Simulation summary

InAlPSb in #160; RPBE+D3; cell volume per atom 27.6 Å^3/atom